Simulation summary

Crystal  System  Functional  Remark  E_vac − E_VBM [eV]
Ga3TeSeS  2D form  PBE0@PBE  -  6.5
BiSbSe3  2D form  TPSS  doubtful  5.8
WAsBr  2D form, +0.5% biaxial strain in its plane  SCAN  doubtful  6.1
In5GaTe4Se2  2D form, +3% biaxial strain in its plane  PBE  -  5.4
GeSe  2D form, +0.8% biaxial strain in its plane  PBE  -  4.6
BP  2D form  r2SCAN  -  5.3
In2TeSe  2D form, +2% uniaxial strain in its plane, at right angles to a shortest lattice vector  PBEsol  doubtful  5.3
GaTe  2D form  r2SCAN  -  5.2
VS2  2D form  r2SCAN  -  6.3
TaReS4  sheet  PBEsol  -  5.7
ZrMo2O8  2D form  PBEsol  -  8.8
HfPtS4  2D form, +1.5% biaxial strain in its plane  PBEsol  -  6.1
SnGeSSe  sheet, +4% biaxial strain in its plane  HSEsol  doubtful: the k-points may have missed a band edge, or a crossing of bands  5.6
ZnO  2D form  revPBE  -  3.8
PbBi2Te4  2D form  PBE  -  5.5
PbSnO2  sheet, +4% biaxial strain in its plane  PBE  doubtful  5.3
HfPtS2Se2  2D form  LDA  doubtful  6.0
Ge2PBr  2D form, -2.4% biaxial strain in its plane  PBEsol  -  5.4
GeBiSbTe4  2D form, +2.4% biaxial strain in its plane  PBE  doubtful  5.4
In2SeS  sheet  HSE06  doubtful  6.8
SnHgSeTe  2D form, +0.75% biaxial strain in its plane  PBEsol  doubtful  4.8
HfSe2  sheet  HSE06  -  6.1
ZrTiS2Se2  2D form, +2% uniaxial strain along a shortest lattice vector, other dimensions held  PBE  doubtful  5.6
ZrSe2  2D form  HSE06  -  6.0